LDA gives a Ga-on-Al substitution in LiAlO2 (space group P41212) (1 in 8) (remark: doubtful: it includes the strain energy of another functional's geometry) a ΔE_sub of 3.19 eV.
LDA predicts that a neutral N interstitial in MnTe (space group Cmc21) (32-atom cell, Mn-rich) (remark: doubtful: it includes the strain energy of another functional's geometry) has a formation energy of -0.21 eV.
PET-OMat-S (machine-learned potential) gives an ultrathin sheet of CdSnS3 (space group R3m) (1 layer) (remark: doubtful: it includes the strain energy of another functional's geometry) a formation enthalpy of -0.29 eV/atom.
PBE gives FePd (space group R-3m) a B_0 of 165 GPa.